DFT results

orthorhombic SrAgAl$_{2}$Si(010) surface (Imm2, No. 44), 10.9 Å thick film by DFT-LDA => work function 3.82 eV
monoclinic Pb$_{6}$Cd$_{2}$SeTe$_{7}$ (Pm, No. 6) by r2SCAN meta-GGA => lattice constant a 11.04 Å, lattice constant b 4.506 Å, lattice constant c 11.06 Å
trigonal GaAlSeS (P3m1, No. 156), ultrathin sheet, number of layers: 2 by DFT-LDA => electron effective mass 0.54 electron masses
monoclinic Sc$_{3}$Ir$_{6}$Al$_{2}$Ga$_{19}$ (C2, No. 5), small pair separation by r2SCAN meta-GGA => density of states within about 0.4 eV of the Fermi level 0.398 states/eV per atom
triclinic Sc$_{2}$AsPS$_{8}$ (P1, No. 1) by DFT-LDA => calculated band gap 1.37 eV
orthorhombic SrZnO$_{2}$ (Pna2$_{1}$, No. 33), N on the O site (site 1 of 2), substitution level 1/16 by GAM (remark: doubtful: it includes the strain energy of another functional's geometry) => substitution energy 5.89 eV
orthorhombic FeVO$_{4}$ (Imma, No. 74), neutral Fe vacancy, 24-atom supercell by GGA-PBEsol (remark: doubtful: the moment doesn't fit the electron count, so bands are partly filled on this k-mesh) => calculated gap between filled and empty levels 0.000 eV
monoclinic MgZnHg$_{2}$STe$_{3}$ (Pm, No. 6) by HSE06 hybrid DFT => calculated band gap 0.68 eV
monoclinic Hf$_{3}$Cu$_{6}$Ga$_{5}$ (C2/m, No. 12), neutral Hf vacancy (12-fold site), 28-atom supercell by optPBE-vdW => density of states within about 0.4 eV of the Fermi level 0.452 states/eV per atom
orthorhombic Y$_{4}$Au$_{3}$Al (Pmm2, No. 25), Cu on the Au site (site 1 of 3), substitution level 1/12 by r2SCAN+SOC => density of states within about 0.4 eV of the Fermi level 0.748 states/eV per atom
triclinic Pb$_{3}$CdSn$_{3}$Te$_{7}$ (P1, No. 1) by HSE06 hybrid DFT (remark: doubtful: the cell may not be fully relaxed) => calculated widest gap near the Fermi level 0.564 eV, calculated gap between filled and empty levels 0.564 eV
LaGaTeSe (Pm) by MS2 (remark: doubtful: it includes the strain energy of another functional's geometry) => formation energy -1.26 eV per atom
orthorhombic HgZn$_{2}$S$_{2}$Te(100) surface (Imm2, No. 44), 4.0 Å thick film by HSE06 hybrid DFT => mean distance to the nearest neighbour 2.363 Å, distance between the film's outermost nuclei 3.087 Å, shortest distance between two atoms 2.260 Å
Pd5In (R32), neutral B interstitial, 24-atom cell by HSE06 hybrid DFT => density of states within about 0.4 eV of the Fermi level 0.364 states/eV per atom
tetragonal Rh$_{5}$Sn$_{7}$ (I4mm, No. 107), neutral Sn on the Rh site (10-fold site), 36-atom host supercell, Sn-rich regime by rev-vdW-DF2 (remark: doubtful: it includes the strain energy of another functional's geometry) => formation energy 1.83 eV
orthorhombic Sn$_{4}$Sb$_{3}$Te (Cmmm, No. 65), Se on the Te site, substitution level 1/4 by HSE03 => density of states within about 0.4 eV of the Fermi level 0.426 states/eV per atom
tetragonal Nb$_{2}$Au(100) surface (P4/nmm, No. 129), 6.7 Å thick film by DFT-LDA => density of states within about 0.2 eV of the Fermi level 1.117 states/eV per atom
tetragonal HfMo$_{2}$Ga$_{2}$ (P4/mbm, No. 127) by r2SCAN meta-GGA => density of states within about 0.2 eV of the Fermi level 0.337 states/eV per atom
monoclinic MnAlTe$_{4}$ (P2/m, No. 10) by optB88-vdW => density of states within about 0.2 eV of the Fermi level 0.503 states/eV per atom, spin polarisation near the Fermi level 18.13 %, largest spin moment on one atom 3.085 μB
monoclinic VAu(010) surface (P2$_{1}$/m, No. 11), 8.2 Å thick film by HSE06 hybrid DFT => density of states within about 0.2 eV of the Fermi level 0.469 states/eV per atom
triclinic Re$_{2}$SeTe$_{3}$ (P$\bar{1}$, No. 2), ultrathin sheet, layer count 1 by HSE06+D3 => calculated band gap 1.56 eV
Y2TeSe (P63/mmc), neutral Y interstitial, 32-atom cell, from the pure elements by r2SCAN meta-GGA => formation energy 4.41 eV
tetragonal Zn$_{2}$GeO$_{4}$ (I4$_{1}$/amd, No. 141), Si on the Ge site, substitution level 1/4 by HSE06 hybrid DFT (remark: doubtful: it includes the strain energy of another functional's geometry) => substitution energy -3.06 eV
hexagonal Co$_{4}$FeNi$_{3}$ (P$\bar{6}$m2, No. 187) by MEAM (force field) => volume 11.1 Å³ per atom
Pb5Se2Te3 (Immm), (100) surface, 4.4 Å film by DFT-LDA (remark: doubtful: the cells may differ in a second way, such as a distortion that only some of them made, so their differences needn't come from the stated change) => ionization energy 4.78 eV
C15 NbCr2 (Fd-3m) by HSE06 hybrid DFT => density of states within about 0.4 eV of the Fermi level 0.666 states/eV per atom
tetragonal TaAs$_{2}$(100) surface (I4/mmm, No. 139), 10.2 Å thick film by r2SCAN+SOC => work function 4.43 eV
delta′-NbN, Sn on the Nb site, substitution level 1/18 by r2SCAN+SOC => density of states within about 0.4 eV of the Fermi level 0.233 states/eV per atom
orthorhombic RuPtCuAl (Pmmm, No. 47) by MACE-MPA-0 (machine-learned potential) (remark: doubtful: the cell and its end members may not have kept one structure) => energy of mixing from Pt2CuAl and Ru2CuAl in the P4/mmm structure -14.91 meV/atom
FePt4 (I4/m) by GGA-PBEsol => elastic constant C13 224.8 GPa, elastic constant C33 326.4 GPa, elastic constant C44 119.4 GPa, largest spin moment on one atom 3.100 μB, Poisson's ratio (Hill average) 0.351, longitudinal speed of sound in a polycrystal 4.418 km/s
monoclinic Y$_{3}$Ru$_{2}$Ge$_{4}$(010) surface (C2/m, No. 12), 8.6 Å thick film by r2SCAN meta-GGA => density of states within about 0.2 eV of the Fermi level 0.600 states/eV per atom
cubic TiMn$_{2}$Al (Fm$\bar{3}$m, No. 225) by GGA-PBEsol => lattice constant a 5.879 Å